Formula & Space group & System & Theory & Remark & Result \\
\hline
clean Mo(110) surface after addition of 1.2 H/nm² & - & recoil ejection of MoH from the surface, collective kick of the MoH unit (shared ligands in) along the surface normal, outward, 10 Mo–Mo and 2 H–Mo bonds to the surface, Mo at −1.11 Å relative to the highest atom, 0.84 nm² cell, 0 K, one 7.852 eV trajectory, departing species = kicked atoms with ligands that went along, minus any shed & r2SCAN molecular dynamics & - & out-of-plane kinetic energy of the departing fragment at 13.99 fs 6.78 eV; out-of-plane kinetic energy of the departing fragment at 27.19 fs 5.69 eV; out-of-plane kinetic energy of the departing fragment at 44.79 fs 4.34 eV; out-of-plane kinetic energy of the departing fragment at 62.39 fs 3.26 eV; out-of-plane kinetic energy of the departing fragment at 82.19 fs 2.33 eV; out-of-plane kinetic energy of the departing fragment at 108.59 fs 1.42 eV \\
Al3 As4 In1 & P$\bar{4}$3m, #215 & K in an interstitial position (K$_{\mathrm{i}}$), ordered structure, atoms exchanged with the bulk elements & r2SCAN with HSE06 band edges & a lower state may be missing; not checked against measurements & defect formation energy at mid-gap 2.36 eV; most stable charge state with the Fermi level at midgap 1 e \\
Rh & Fm$\bar{3}$m, #225 & kink in a step parallel to the [1$\bar{1}$0] direction on the (110) facet, from the unreconstructed (15 17 $\bar{3}$) vicinal surface, kink spacing 8.0 Å, terrace width 10.1 Å & DFT-PBEsol & the same calculation in r2SCAN+rVV10 missed its lab check; not converged with the slab's thickness or the k-mesh & estimated mean kink–kink distance for noninteracting thermal kinks at T = 25 °C 9600 nm; estimated mean kink–kink distance for noninteracting thermal kinks at T = 200 °C 150 nm; estimated mean kink–kink distance for noninteracting thermal kinks at T = 400 °C 19 nm \\
elementary step HCOOH* → HCO* + OH* over Ru(0001) in the presence of 2.9 preadsorbed CH$_2$CHCH$_2$ species per nm² & - & surface cell area 1.02 nm² & harmonic transition-state theory on rev-vdW-DF2 & this method missed its lab check on clean surfaces' barriers & log10 of the forward rate constant in s⁻¹ at 200 °C 10.5; log10 of the forward rate constant in s⁻¹ at 300 °C 10.8; log10 of the forward rate constant in s⁻¹ at 400 °C 11.0 \\
hydroxylated wurtzite ZnO(0001) (5.6 bridging OH/nm²) & - & surface Zn atom (bonded to 3 O, and to N of the adsorbate; 1.0 Å below the adsorbate-free surface's top heavy atom) beside intact adsorbed HfCp(NMe2)3, surface coverage 0.92 nm⁻² & PBEsol ΔSCF on r2SCAN+rVV10 geometries & its lab check passed, but had no case like this; the slab has an unscreened polarization field; partly dissociated, with a bond stretched by over 18%; the slab's own field lowers the top's lines by roughly 0.2 eV against the substrate's; its calibration, in a metal, may not carry over; a bond of the surface opens; less sure, as electrons probably drifted into a level that the hole pulls down & E$_B$(Zn 2p3/2) (adsorbate-free surface E$_{vac}$ = 0, calibrated to one experimental line) 1024.11 eV \\
a-InGaZnO (In:Ga:Zn = 2:1:3) & - & In atom (bonded to 4 O and 1 H; to 5 O without the defect; 1.91 Å from the defect) at an O vacancy holding one H (charge +1; as H on metal; the missing O was bonded to 1 In and 2 Zn; nearest metals Zn at 1.8 Å, In at 2.0 Å, Zn at 2.6 Å, Zn at 3.4 Å and Zn at 3.4 Å) & LAK on r2SCAN geometries & such values missed their lab check, which had only other elements; a learned potential made the glass & ¹¹⁵In NMR quadrupolar coupling parameter C_Q -307 MHz \\
hexagonal La$_2$O$_3$ & - & Al–Ge complex (Al$_{\mathrm{La}}$–Ge$_{\mathrm{La}}$), charge 0, spin 1/2, about C1 symmetry, nucleus: La with 7 O at 2.34 to 2.76 Å, 3.8 Å from the atom with the most spin, mean of 2 alike & DD-PBE0 on HSE06 geometries & this charge is never the stable one; the isotropic part lacks core polarization & ¹³⁹La isotropic hyperfine coupling constant 28.3 MHz; axial component T of the ¹³⁹La A-tensor (A∥ = a$_{iso}$ + 2T) 2.11 MHz \\
amorphous InZnO_x (In/Zn = 1/2) & - & Zn atom (bonded to 4 O at 1.90 to 2.05 Å), quenched sample no. 3, free of defects & r2SCAN with semicore states & such values missed their lab check; a learned potential made the glass & C_Q (e²qQ/h) of ⁶⁷Zn 22.0 MHz \\
Ag_6 cluster on 1L-MoSe$_2$ & - & lowest-energy isomer identified, without surface reaction & r2SCAN+rVV10 & this method missed its lab check; the program warned about an electronic state & dissociation energy for loss of one atom as an isolated adatom 1.97 eV \\
alpha-Al$_2$O$_3$ & R$\bar{3}$c, #167 & C–F complex (C$_{\mathrm{O}}$–F$_{\mathrm{O}}$), charge 0, spin 1/2, about C1 symmetry, nucleus: O with 4 Al at 1.82 to 1.98 Å, 2.78 Å from the atom with the most spin & r2SCAN on HSE06 geometries & in a test radical the isotropic part was over 25% off the all-electron value & isotropic ¹⁷O HFCC -26.4 MHz; ¹⁷O anisotropic HFCC A$_{aniso}$ (A∥ = A$_{iso}$ + 2A_aniso) -5.58 MHz \\
a free-standing (0001) film of 7 cation layers cut from wurtzite (P63mc) AlN & - & 2×2 cell, with 3 × (OH⁻ added on the positive face and H⁺ added on the negative face), doped with 1 Y for Al per 33 Å² cell, dopants in the middle layers & one-shot HSE06 on r2SCAN+rVV10 orbitals and geometries & not checked against measurements; sensitive to the arrangement of H; the k-mesh can miss a band edge & surface ionization energy at the positive end of the polarization 6.02 eV; IP on the negative side of the polarization 4.33 eV; χ (P⁺ surface) 2.50 eV; electron affinity of the negative polar surface 0.82 eV; computed bandgap energy (counting any surface states) 3.5 eV \\
breaking of the Ga-P bond in a cluster model of GaP, Ga(OH)$_2$(H$_2$O)-PH$_2$, on reaction with H$_3$PO$_4$ in the aqueous phase & - & 3 additional explicit waters, etchant concentration 1 mol/L, via initial coordination of the entering group to the metal & r2SCAN-D4/SMD//B3LYP-D4 & this method missed its lab check; the change with temperature is unreliable; the metal has fewer neighbors than in many solids, so may react far more easily than its film; the metal may hold too few waters; ωB97M-V's barriers on metals are below measured ones & base-10 logarithm of the per-bond Eyring rate in s⁻¹ at 80 °C and an etchant concentration of 1 mol L⁻¹ 4.9; base-10 logarithm of the per-bond Eyring rate in s⁻¹ at 160 °C and an etchant concentration of 1 mol L⁻¹ 6.4 \\
aqueous reaction SiF$_3$-N(SiH$_3$)$_2$ + HF$_2$⁻ (Si–N scission, SiN_x cluster model) & - & A-type (associative) path, +1 explicit H2O, 1 M etchant & ωB97M-V/SMD//B3LYP-D4 & this method missed its lab check; no saddle was found, so a constrained structure stands in for it; with so few waters the separated reactants lie too high, so the etchant seems too reactive & electronic energy of the Si–F bond-forming first transition state with respect to the separated reactants -23.7 kJ/mol \\
Au adatom on free-standing monolayer WSi$_2$N$_4$ & - & - & rev-vdW-DF2 & not checked against measurements & neutral defect formation energy referenced to fcc Au 2.94 eV \\
tungsten (110) surface with half a monolayer of oxygen adsorbed in three-fold hollows in a (2×1) pattern & - & reaction MeOH → OMe* + H* (dissociative adsorption), 1.13 nm² surface cell & RPBE//r2SCAN+rVV10 & not checked against measurements & pre-reaction adsorption energy, negative when bound -0.09 eV; reaction energy relative to the separated reactants 0.04 eV; product energy referenced to the separated reactants, at the energetically preferred site found -1.01 eV \\
freestanding polar orthorhombic (Pmn2_1) HfO$_2$ (011) slab with 5 cation layers & - & hkl with respect to a = 3.4 Å, b = 5.1 Å, c = 3.8 Å, both surfaces with 1 adsorbed HF per 43 Å² supercell, surfaces named by the as-cut polarization direction & r2SCAN on r2SCAN+rVV10 geometries & not checked against measurements; the film left that phase as it relaxed, and what it became depends on the search; rough, as the bare film leaves this phase & integral adsorption energy per HF, starting from the uncovered film (negative for exothermic uptake) -2.197 eV \\
RuAl(110) with 1.0 F per nm² on its terrace & - & etch step *RuF + *F → RuF2(g) (the Ru is an adatom, and takes F from the terrace), 1.00 nm² cell & r2SCAN+rVV10 & r2SCAN+rVV10's magnetism here may be an artefact & r(Ru-F) at the TS, bond formed 1.91 angstrom; Ru–F distance at the saddle point, shorter of two bonds broken by the reaction 3.95 angstrom; Ru–F distance at the saddle point, longer of two bonds broken by the reaction 3.95 angstrom; minimum possible magnitude of the TS imaginary frequency 69 cm⁻¹ \\
N2 O1 Si2 & - & knocked-on silicon atom, sinoite structure, c < b < a, PKA with 3 N and 1 O nearest neighbours, 200 atoms at 0 K, launch direction [0.4 -1 0.14] lying 32° from the nearest bond, closest pass 0.5 Å to the Si atom 3.0 Å ahead & r2SCAN molecular dynamics & this method missed its lab check in oxides; from the kinematics of one head-on collision with a free atom & E$_{min}$ of H ions to transfer E$_d$ (any surviving defect) 402 eV; E$_{min}$ of He ions to transfer E$_d$ (any surviving defect) 123 eV; E$_{min}$ of B ions to transfer E$_d$ (any surviving defect) 67.0 eV; E$_{min}$ of F ions to transfer E$_d$ (any surviving defect) 55.9 eV; E$_{min}$ of Ar ions to transfer E$_d$ (any surviving defect) 55.5 eV; E$_{min}$ of As ions to transfer E$_d$ (any surviving defect) 67.8 eV \\
Ge(100)-(2×1), with one H on each dimer atom & - & etch step (*Ge)2(*GeH)Ge• + CHF3(g) → (*Ge)2(*GeH)GeF + CHF2(g) (the dangling bond taking F from CHF3), 1.28 nm² cell & HSE06-D3(BJ)//r2SCAN+rVV10 with a ωB97M-V cluster correction & not checked against measurements & initial-state adsorption energy E$_{ad}$ (negative for binding) -0.17 eV; E$_{rxn}$ (non-interacting products minus non-interacting reactants) 0.72 eV; final-state energy relative to the separated reactants (products still adsorbed) 0.53 eV; E$_{des}$ of the gaseous product 0.19 eV \\
CHCCHCHCHC(ads) → CHCHCHC(ads) + CHC(ads) on NiSi(010) (Ni–Si termination, axis order b < a < c) & - & - & rev-vdW-DF2 & the surface itself rearranges; a much lower path may exist & length of the breaking C-C bond at the TS 2.22 angstrom; magnitude of the TS imaginary frequency with the slab atoms held fixed 169 cm⁻¹; net Bader charge of the adsorbate at the transition state -3.76 e; ZPVE correction to the forward barrier height -0.09 eV \\
a-InGaZnO (In:Ga:Zn = 1:3:6) & - & Zn atom (neighbours O at 1.93, 2.11, 2.14 and 2.48 Å; H at 1.64 Å; nearest metal Ga at 2.82 Å; 1.64 Å from the defect) at an O vacancy holding two H (charge 0; as two H on metals; the missing O was bonded to 3 In and 1 Zn; nearest metals Zn at 2.3 Å, In at 2.3 Å, In at 2.4 Å, In at 2.5 Å and In at 3.0 Å) & HSE06 ΔSCF on r2SCAN geometries & not checked against measurements; a learned potential made the glass & Zn 2p core-level shift (CLS) from the mean Zn binding energy in the pristine film 0.31 eV \\
bare Ga$_2$O$_3$(010) in its β phase & - & ordered monolayer of the alcohol C4H10O (R-OH → RO* + H*, R = butyl, H* on a surface anion), coverage 1.46 molecules nm⁻², 1 per surface cell & r2SCAN+rVV10 on rev-vdW-DF2 geometries & this kind of calculation missed its lab check; such changes were mostly too negative; includes a rearrangement of the surface & ΔΦ (vacuum level shift, no band bending) -0.13 eV \\
(101) surface of α-cristobalite SiO$_2$ with a single-silanol density of 4.9 nm⁻² & - & C atom (in C6H18SbSi2Zn; bonded to 3 H and Si; one of 6 alike) of the adsorbed product of the step O-ZnCl* + Sb(SiMe3)3 → O-Zn(Sb(SiMe3)2)* + SiMe3Cl (earlier: ZnCl2 binds at O-H and loses Cl as HCl), surface coverage 0.61 nm⁻² & r2SCAN+rVV10 & the product may have lower forms & interatomic distance between bonded C and H atoms 1.09 angstrom; interatomic distance between bonded C and Si atoms 1.88 angstrom; Δz above the uppermost heavy atom of the adsorbate-free surface 4.3 angstrom \\
MoF$_5$* dissociation into MoF$_4$* and F* on Si-terminated Mo$_3$Si(110) with 17.7 preadsorbed Mo atoms per nm² & - & surface cell area 1.35 nm² & rev-vdW-DF2 & this method missed its lab check on clean surfaces' barriers; the clean surface's value is doubtful; further bonds break past the saddle & change in apparent activation energy relative to the clean surface, both measured from the gas phase -3.07 eV \\